First-principles data

With r2SCAN+rVV10, we obtain for TiNBr [P4/nmm] an energy of formation of -1.58 eV per atom.
With a photodiode's simulation (drift-diffusion, with HSE06's gap and AMSET on r2SCAN's bands), we obtain for Cs3Rh2Cl9 [P63/mmc] a bandwidth-efficiency product of 0.00 GHz and a quantum efficiency at 430 nm of 0.00 %.
Calculations on a (001)-oriented GeSeS surface [Pmmn] with r2SCAN+D4 yield a surface energy of 0.13 J/m².
Calculations on ZnGa2SnN4 [P-42m] (temperature: 300, grain: 20) with Boltzmann equation in PET-MAD, on a structure that the potential relaxed and DFT didn't yield a mean lattice thermal conductivity in grains of 20 nm at 300 K by the Boltzmann equation in a learned potential of 11.05 W/(m K).
With HSE, we obtain for Sr2Ac3N3H4 [I4/mmm] a calculated band gap of 0.95 eV.
Calculations on Bi2GeS4 [R-3m] with r²SCAN yield a calculated Kane energy of the transition across the least direct gap of 0.29 eV.
Calculations on Cs2Ga2O(AsO4)2 [P-1] with r²SCAN yield a shear modulus of 14 GPa and a Young's modulus of 37 GPa.
Calculations on Mg3HgS4 [P-3m1] with r²SCAN yield an energy of formation of -1.27 eV per atom.
Calculations on a (10-10)-oriented InAlF6 surface [R-3] with r²SCAN yield a surface energy of 0.97 J/m².
Calculations on TiGeVO6 [P42nm] with r2SCAN+U yield a shear modulus of 129 GPa and a Young's modulus of 327 GPa.
Calculations on Sb3O3(BO3) [P21] with r2SCAN+rVV10 yield a net moment of 0.00 μB per atom.
With the Bethe-Salpeter equation (on r2SCAN's bands), we obtain for SnSiF6 [R-3m] a binding energy of the lowest singlet exciton by the Bethe-Salpeter equation of 1.176 eV, a height of the first bright exciton above the lowest singlet of 0.000 meV, a separation of the lowest singlet from the first that isn't dark of 0.000 meV, a total oscillator strength of the first bright exciton of 14.78 per nm³, a best-polarised oscillator strength of the first bright exciton of 22.2 per nm³ and a height of the lowest singlet exciton above the lowest triplet of 1587.5 meV.
With G0W0@r2SCAN (with r2SCAN's spin-orbit coupling added), we obtain for InAlN2 [Pna21] a calculated least direct gap by G0W0 with spin-orbit coupling of 3.07 eV and a calculated excess of the least direct gap over the band gap by G0W0 with spin-orbit coupling of 0.00 eV.
With r²SCAN, we obtain for BaGa(BO3)F2 [P63/m] a density of 5.08 g/cm³, an energy above competing phases of -17 meV/atom and a cohesive energy of 5.72 eV/atom.
Calculations on LaTe [P63/mmc] (spin-orbit: if heavy) with Ziman's formula (on r2SCAN's electron-phonon coupling, with PBEsol's spin-orbit correction) yield a rise of the phonon-limited resistivity with temperature at 300 K in r2SCAN, with any correction for spin-orbit coupling of 0.343 % per K.
With HSE, we obtain for In2Se3 [Cm] a calculated band gap of 1.20 eV. Measurements on In2Se3 (α) find a band gap of 1.35 eV.
Calculations on CsGaTe2 [C2/c] (gap: HSE06, wavelength: 248, period: 100, width: 30, height: 150) with Meep, on r2SCAN with the gap of HSE06 yield a wire-grid extinction ratio at 248 nm of 44.4 dB and a wire-grid transmittance at 248 nm of 41 %.
Calculations on MgPtTeO6 [P-31c] with Boltzmann equation in r2SCAN yield a share of the lattice thermal conductivity that is tunnelling between modes at 300 K by the Boltzmann equation in r2SCAN of 1.72 %, a ratio of the best direction's lattice thermal conductivity to the worst's at 300 K by the Boltzmann equation in r2SCAN of 3.93, a lattice thermal conductivity in its worst direction at 300 K by the Boltzmann equation in r2SCAN of 5.83 W/(m K), a mean width of the phonons, as a share of their frequency, at 300 K by the Boltzmann equation in r2SCAN of 0.90 % and a mean lattice thermal conductivity in r2SCAN at 300 K of 17.2 W/(m K).
With r2SCANh, we obtain for Sr2Bi2ZnTi3O12 [Cm] an energy of formation of -2.70 eV per atom.
Calculations on Ta6C5 [R-3m] with r2SCAN+D4 yield a density of 14.65 g/cm³, an energy above competing phases of 14 meV/atom and a states at Fermi level of 0.23 per eV per atom.
Calculations on BS [C2/m] with rev-vdW-DF2 yield a density of 2.53 g/cm³ and an energy above competing phases of -62 meV/atom.
With r²SCAN, we obtain for L12 HfAl3 a net moment of 0.00 μB per atom.
Calculations on Fe2CoNi3 [Cmmm] with r²SCAN yield a volume of 11.0 Å³ per atom.
Calculations on a (331)-oriented ErMgHg2 surface [Fm-3m] with LDA yield a work function of 4.08 eV.